Calculated properties

| crystal | case | theory | remark | result |
|---|---|---|---|---|
| V_O + N near the interface of a-SiO2 on a-InGaZnO4 (model 2) | 2.3 Å into the amorphous InGaZnO4 from interface 1 | HSE06 | one site in one model | net magnetic moment (spin only) in charge state -1 0.00 μB; nearest-neighbour distance of the N atom (N–Ga), q = -1 1.914 Å; partial charge of the nitrogen atom from intrinsic atomic orbitals, charge state -1 -1.12 e |
| substitutional Cu on the Mo site in freestanding 2H-MoTe2 monolayer | - | HSE06 | the spin is unsure; may be a broken-symmetry spin state; such sites, shapes and spins missed their lab check | total magnetic moment (spin only) in charge state 0 1 μB |
| regular Si-Si bond with added NH near the interface of nitrided SiO2 on Si(001) | 1.2 Å into the Si from interface 1 | HSE06 | one site in one model | net magnetic moment (spin only) in charge state -2 0.00 μB |
| 2H-MoSe2 (monolayer, free-standing), defect: OH_Se | - | HSE06 | such sites, shapes and spins missed their lab check | total magnetic moment (spin only) in charge state +1 0.0 μB; total magnetic moment (spin only) in charge state 0 1 μB |
| free-standing GaTe monolayer with an Te adatom | - | HSE06 | such sites, shapes and spins missed their lab check | total magnetic moment (spin only) in charge state +1 1 μB; total magnetic moment (spin only) in charge state 0 0.0 μB; total magnetic moment (spin only) in charge state -1 1 μB; total magnetic moment (spin only) in charge state -2 0.0 μB |
| V_O defect in the interface region of a-HfO2 on a-In3GaZn2O8 | 5.5 Å into the amorphous HfO2 from interface 2, at a site bonded to 3 Hf | HSE06 | one site in one model | net magnetic moment (spin only) in charge state +2 0.00 μB; shortest distance between Hf atoms on opposite sides of the vacancy, charge state +2 3.54 Å |
| substitutional Au on the S site in freestanding 2H-WS2 monolayer | - | HSE06 | such sites, shapes and spins missed their lab check | total magnetic moment (spin only) in charge state -1 2 μB; shortest Au–W bond length, charge state -1 2.74 Å; Bader charge of Au for the defect in charge state -1 -0.27 e |
| missing O atom with N added, near the boundary of amorphous Al2O3 on amorphous InGa3Zn2O8 | 1.1 Å into the amorphous InGa3Zn2O8 from interface 1 | HSE06 | one site in one model; its depth differs with its charge | net magnetic moment (spin only) in charge state +4 1 μB; nearest-neighbour distance of the N atom (N–O), q = +4 1.308 Å; partial charge of the nitrogen atom from intrinsic atomic orbitals, charge state +4 0.18 e; highest Hirshfeld atomic spin density, on N, q = +4 0.55 μB |
| H_i near the a-Al2O3/a-InGaZnO4 interface | 1.7 Å into the amorphous InGaZnO4 from interface 1, bonded to 1 O at charge +1, bonded to 2 In at charge -1 | HSE06 | one site in one model | net magnetic moment (spin only) in charge state +1 0.00 μB; nearest-neighbour distance of the H atom (H–O), q = +1 0.963 Å; partial charge of the hydrogen atom from intrinsic atomic orbitals, charge state +1 0.37 e |
| a C vacancy with 4 N in place of 4 Si beside it near the interface of SiO2 on the polar faces of 4H-SiC | 3.8 Å into the 4H-SiC from interface 1, the Si face, (0001), of 4H-SiC against SiO2 | HSE06 | one site in one model | net magnetic moment (spin only) in charge state +4 0.00 μB |
| Ge on Sn's site beside a vacancy of S in free-standing monolayer 1T-SnS2 | - | HSE06 | such sites, shapes and spins missed their lab check | total magnetic moment (spin only) in charge state 0 0.0 μB; shortest Ge–S bond length, charge state 0 2.42 Å; Bader charge of Ge for the defect in charge state 0 0.91 e; total magnetic moment (spin only) in charge state -1 1 μB; shortest Ge–S bond length, charge state -1 2.21 Å; Bader charge of Ge for the defect in charge state -1 1.47 e |
| V_O defect in the interface region of a-Al2O3 on a-InGaZn4O7 | 2.2 Å into the amorphous InGaZn4O7 from interface 1, at a site bonded to 4 Zn | HSE06 | one site in one model | net magnetic moment (spin only) in charge state +2 0.00 μB; shortest distance between Zn atoms on opposite sides of the vacancy, charge state +2 3.15 Å |